PBEsol gives lithium indium oxide (I4_1/amd) (remark: without LO-TO splitting) a highest optical phonon frequency at Γ of 544 cm⁻¹.